Computed values

amorphous indium gallium zinc oxide with an atomic ratio of In:Ga:Zn = 2:1:1, O atom (bonded to 3 In; 3.04 Å from the defect) at an O vacancy (charge 0; the missing O was bonded to 3 In; nearest metals In at 1.7 Å, In at 1.9 Å, In at 2.3 Å, In at 3.1 Å and Ga at 3.3 Å); LAK on r2SCAN geometries (remark: such values missed their lab check; a learned potential made the glass); ¹⁷O quadrupolar coupling constant C_Q 3.57 MHz